1. NiAs-type NiTe (11-20), t_film = 4.0 Å: DFT-LDA work function 4.4 eV
2. B2 AgSc (110) in Pm-3m, t_film = 7.2 Å: DFT (PBEsol) work function 3.6 eV
3. L12 PdAu3 in Pm-3m, (111) surface, 4.7 Å film: DFT (PBE) work function 5.5 eV
4. Ti2HfCN2 in Imm2, (010) surface, 8.7 Å film: DFT (PBEsol) work function 3.1 eV